Within r²SCAN, a BiIn(101) slab in P4/nmm (13.8 Å film) (remark: doubtful: it includes the strain energy of another functional's geometry) is found to have a specific surface energy of 0.33 J m⁻².
Within r²SCAN, an Au2VNb2(001) slab in I4/mmm (22.8 Å film) is found to have a specific surface energy of 1.55 J m⁻².
Mg2Ga4SnGeN8 in Amm2 was studied in GGA-PBEsol, where its calculated energy gap equals 0.68 eV.
A Ge_Ag center in alpha-GaAgO2 (1 in 7) was studied in r²SCAN, where its calculated largest spacing between adjacent energy levels near the Fermi level equals 1.136 eV and its calculated E_LUMO − E_HOMO equals 0.000 eV. As measured, undoped GaAgO2 (α, delafossite, R-3m) has a band gap of 2.38 eV.
Within LDA, Sn8AuCu in C222 is found to have a calculated energy gap of 0.00 eV.
Within GGA-PBEsol, Ag substituting for In in rock-salt InAs in Fm-3m (1 in 16) is found to have a N(E) within ~0.4 eV of EF of 0.525 states/eV per atom.
Within r2SCAN+SOC, RuIr3 in Pm-3m is found to have a V/N of 14.0 Å³ per atom.
A Cd_Hf center (4-fold site) in Hf3Si2 in P4/mbm (8.33% Cd) was studied in r²SCAN, where its unit-cell parameter a equals 6.983 Å, its lattice parameter c equals 3.666 Å, its average distance from the dopant site to its 4 nearest neighbors equals 2.857 Å and its per-atom volume change ΔV/V0 equals -0.336 %.
a PtFe2Mn(100) slab in I4/mmm (3.6 Å film) was studied in HSE06 (remark: not the ground state; doubtful: it includes the strain energy of another functional's geometry), where its specific surface energy equals 1.51 J m⁻².
Within WC, a BiLa2Te(101) slab in I4_1/amd (11.6 Å film) is found to have a work function of 3.39 eV.
Within r2SCAN+D3(BJ)-ATM, a N_S center (site 2 of 3) in γ-Li3PS4 (1 in 16) is found to have a total magnetic moment per cell of 1 μ_B and a largest local spin magnetic moment μ_spin of 0.458 μ_B.
Within GGA-PBEsol, a BiSnCu2(10-10) slab in P-3m1 (3.7 Å film) is found to have a N(E) within ~0.2 eV of EF of 0.475 states/eV per atom.
Within r²SCAN, a (0001)-oriented film of Ir2Sc4Si (about 15 Å thick (on the ordered crystal's own axes), with Ti for the outermost Sc) (remark: doubtful) is found to have a work function of 3.12 eV.
a Pt2LaSrP2(11-20) slab in P-3m1 (8.3 Å film) was studied in GGA-PBEsol, where its work function equals 3.77 eV.
Within GGA-PBEsol, a neutral V_Be center (next to 2 S and 2 Se) in Zn3Be2SSe4 in Cm (30-atom cell, from the pure elements) is found to have a ΔEf of 3.30 eV.
The (010) surface of Ga3Al2NP4 in Cm (7.5 Å film) was studied in HISS, where its calculated minimum direct energy gap equals 2.710 eV.
Within OFR2, vanadium on a lattice site in fcc Pd (1 in 27) is found to have a N(E) within ~0.4 eV of EF of 1.509 states/eV per atom.
A neutral V_Se center (site 1 of 7) in W3TaSSe7 in Pm (24-atom cell, from the pure elements) was studied in r²SCAN (remark: doubtful: it includes the strain energy of another functional's geometry), where its ΔEf equals 3.26 eV.
Within GGA-PBEsol, Co2Ti3ZrGe2 in Pm is found to have a N(E) within ~0.4 eV of EF of 0.834 states/eV per atom.
Pb6S5Te in C2/m was studied in sX-LDA, where its calculated minimum direct energy gap equals 0.555 eV.
A Mg_Li center in VLi2GeO5 in P4/nmm (12.5% Mg) was studied in HSE06 (remark: doubtful), where its calculated largest spacing between adjacent energy levels near the Fermi level equals 1.970 eV.
a Pd3CrTi4(110) slab in P4/mmm (8.3 Å film) was studied in GGA-PBEsol, where its average nearest-neighbor distance equals 2.593 Å, its slab thickness d between the centres of the outermost atoms equals 6.509 Å and its closest atom–atom distance equals 2.458 Å.
Within r2SCAN+rVV10, Tl substituting for In (site 2 of 2) in Y12In3Al in P4/mmm (1 in 6) is found to have a N(E) within ~0.4 eV of EF of 1.163 states/eV per atom.
CuInS2 in Pna21 was studied in GGA-PBEsol, where its wavenumber of the lowest-lying optical phonon at the Brillouin zone centre (negative if imaginary) equals 49.38 cm^-1.
a CoRu2(11-20) slab in P-6m2 (6.6 Å film) was studied in r²SCAN, where its net spin moment equals 1.03 μB/atom.
a Sn2NiMg(100) slab in Cmmm (6.9 Å film) was studied in GAM (remark: doubtful), where its N(E) within ~0.2 eV of EF equals 0.644 states/eV per atom.
a Co4Rh(110) slab in I4/mmm (7.2 Å film) was studied in MACE-MPA-0 (machine-learned potential), where its specific surface energy equals 2.38 J m⁻².
a Zn2Ca3Sr(110) slab in P4mm (5.3 Å film) was studied in HISS, where its work function equals 2.72 eV.
Within LDA, Tl2SeBr6 in I4/m (remark: doubtful) is found to have a harmonic mean of the directional hole effective masses of 1.633 m0.
Within AM05, Mn substituting for Ni in Ca2Rh3Ni in R-3m (1 in 4) (remark: doubtful: it includes the strain energy of another functional's geometry) is found to have a substitution energy E_sub of 0.29 eV.
A Fe_Cu center in Al4Cu2Rh in Cmmm (1 in 8) was studied in r²SCAN (remark: doubtful), where its total magnetic moment per cell equals 1.289 μ_B and its largest local spin magnetic moment μ_spin equals 1.623 μ_B.
Within HSE12s, a Fe2Sc3Mg(110) slab in P4/mmm (11.0 Å film) is found to have a N(E) within ~0.2 eV of EF of 0.372 states/eV per atom, a spin polarisation in the vicinity of the Fermi level of 44.14 % and a largest local spin magnetic moment μ_spin of 3.370 μ_B.